Computed values

With vdW-DF3-opt2, we obtain for the point defect Li_In in alpha′-Ag3In (Pm-3m) (1-in-8 replacement) a density of states within about 0.4 eV of the Fermi level of 0.291 states/eV per atom.